crystal & space group & method & remark & result \\
\hline
LuMg2RuO6 & P1 & DFT-r2SCAN & - & max. atomic moment 1.58 Bohr magnetons; magnetisation μ$_{0M}$ 0.00 T; min(E$_{non}$-FM) − E$_{FM}$ -16.8 meV per magnetic atom \\
Na$_5$Co$_3$O$_8$ & C2/m, monoclinic & DFT-r2SCAN & the magnetic order is undecided & max. atomic moment 0.70 Bohr magnetons; magnetisation μ$_{0M}$ 0.15 T; unsigned degree of spin polarisation at E$_F$ 100 %; min(E$_{non}$-FM) − E$_{FM}$ 0.0 meV per magnetic atom \\
Ni$_2$F$_7$ & I4/mmm, tetragonal & DFT-r2SCAN & - & max. atomic moment 0.63 Bohr magnetons; magnetisation μ$_{0M}$ 0.11 T; unsigned degree of spin polarisation at E$_F$ 58 %; min(E$_{non}$-FM) − E$_{FM}$ 1 meV per magnetic atom \\
PuO$_2$(OH)$_2$·4H$_2$O & P1, triclinic & r2SCAN+rVV10 & the magnetic order is undecided & max. atomic moment 1.62 Bohr magnetons; magnetisation μ$_{0M}$ 0.13 T \\
V$_2$TcO$_5$ & C2/c, monoclinic & r2SCAN+U & the magnetic order is undecided & max. atomic moment 1.60 Bohr magnetons; magnetisation μ$_{0M}$ 0.00 T; min(E$_{non}$-FM) − E$_{FM}$ -45 meV per magnetic atom \\
Fe2BeGe2 & Pnma & DFT-r2SCAN & - & max. atomic moment 2.16 Bohr magnetons; magnetisation μ$_{0M}$ 0.00 T; unsigned degree of spin polarisation at E$_F$ 0.0 %; min(E$_{non}$-FM) − E$_{FM}$ -103 meV per magnetic atom \\
PuBC & Cmcm, orthorhombic & DFT-PBE & - & max. atomic moment 3.79 Bohr magnetons; magnetisation μ$_{0M}$ 0.00 T; unsigned degree of spin polarisation at E$_F$ 0.0 %; min(E$_{non}$-FM) − E$_{FM}$ -56 meV per magnetic atom \\
CrBe4Al & P3m1 & DFT-PBEsol & the magnetic order is undecided & max. atomic moment 1.82 Bohr magnetons; magnetisation μ$_{0M}$ 0.17 T; unsigned degree of spin polarisation at E$_F$ 49 % \\
LiCrV$_6$O$_8$ & P2/m, monoclinic & r2SCAN+U & - & max. atomic moment 2.43 Bohr magnetons; magnetisation μ$_{0M}$ 0.23 T; min(E$_{non}$-FM) − E$_{FM}$ -362 meV per magnetic atom \\
NaCuMnS$_2$ & P3m1, trigonal & DFT-PBE & - & max. atomic moment 3.77 Bohr magnetons; magnetisation μ$_{0M}$ 0.00 T; min(E$_{non}$-FM) − E$_{FM}$ -195 meV per magnetic atom \\
La$_3$Pb & Pm$\bar{3}$m, cubic & DFT-r2SCAN & - & max. atomic moment 0.24 Bohr magnetons; magnetisation μ$_{0M}$ 0.10 T; unsigned degree of spin polarisation at E$_F$ 15 %; min(E$_{non}$-FM) − E$_{FM}$ 3 meV per magnetic atom \\
Mn3F8 & C2/m & r2SCAN+U+rVV10 & - & max. atomic moment 4.13 Bohr magnetons; magnetisation μ$_{0M}$ 0.00 T; min(E$_{non}$-FM) − E$_{FM}$ -8 meV per magnetic atom \\
AlCr3O6 & R3 & DFT-PBE & - & max. atomic moment 2.35 Bohr magnetons; magnetisation μ$_{0M}$ 0.37 T; min(E$_{non}$-FM) − E$_{FM}$ -100 meV per magnetic atom \\
RbO$_3$ & I4/mcm, tetragonal & DFT-r2SCAN & - & max. atomic moment 0.30 Bohr magnetons; magnetisation μ$_{0M}$ 0.00 T; min(E$_{non}$-FM) − E$_{FM}$ -1 meV per magnetic atom \\
CsCrO2 & C2/m & r2SCAN+U & - & max. atomic moment 2.30 Bohr magnetons; magnetisation μ$_{0M}$ 0.00 T; min(E$_{non}$-FM) − E$_{FM}$ -5.4 meV per magnetic atom \\
Mn$_3$Co$_4$Si & Im$\bar{3}$m, cubic & DFT-r2SCAN & - & max. atomic moment 3.05 Bohr magnetons; magnetisation μ$_{0M}$ 1.70 T; unsigned degree of spin polarisation at E$_F$ 92 %; min(E$_{non}$-FM) − E$_{FM}$ 98 meV per magnetic atom \\
ZnNi$_3$Fe$_2$O$_8$ & R$\bar{3}$m, rhombohedral & DFT-r2SCAN & the magnetic order is undecided & max. atomic moment 3.56 Bohr magnetons; magnetisation μ$_{0M}$ 0.50 T; unsigned degree of spin polarisation at E$_F$ 100 % \\
CuCrSnS$_4$ & Imma, orthorhombic & DFT-PBE & - & max. atomic moment 2.60 Bohr magnetons; magnetisation μ$_{0M}$ 0.00 T; min(E$_{non}$-FM) − E$_{FM}$ -37 meV per magnetic atom \\
Ce$_2$Mo$_3$O$_{10}$ & I4/mmm, tetragonal & r2SCAN+U & - & max. atomic moment 0.96 Bohr magnetons; magnetisation μ$_{0M}$ 0.00 T; unsigned degree of spin polarisation at E$_F$ 0.0 %; min(E$_{non}$-FM) − E$_{FM}$ -25 meV per magnetic atom \\
GdRh$_2$Al$_3$ & P6/mmm, hexagonal & DFT-r2SCAN & - & max. atomic moment 7.22 Bohr magnetons; magnetisation μ$_{0M}$ 0.89 T; unsigned degree of spin polarisation at E$_F$ 17 %; min(E$_{non}$-FM) − E$_{FM}$ 22 meV per magnetic atom \\
NaFeP & P4/nmm, tetragonal & r2SCAN+rVV10 & - & max. atomic moment 2.66 Bohr magnetons; magnetisation μ$_{0M}$ 0.00 T; min(E$_{non}$-FM) − E$_{FM}$ -267 meV per magnetic atom \\
Ba$_2$Ca$_5$Ir$_3$N$_8$ & P4mm, tetragonal & DFT-r2SCAN & - & max. atomic moment 0.33 Bohr magnetons; magnetisation μ$_{0M}$ 0.06 T; unsigned degree of spin polarisation at E$_F$ 21 %; min(E$_{non}$-FM) − E$_{FM}$ 73 meV per magnetic atom \\
Ti$_5$Be$_2$B$_4$ & Immm, orthorhombic & DFT-r2SCAN & - & max. atomic moment 0.60 Bohr magnetons; magnetisation μ$_{0M}$ 0.00 T; unsigned degree of spin polarisation at E$_F$ 0.0 %; min(E$_{non}$-FM) − E$_{FM}$ -8 meV per magnetic atom \\
Li$_3$Ni$_2$O$_5$ & C2, monoclinic & r2SCAN+U & the magnetic order is undecided & max. atomic moment 1.64 Bohr magnetons; magnetisation μ$_{0M}$ 0.00 T; min(E$_{non}$-FM) − E$_{FM}$ -1 meV per magnetic atom \\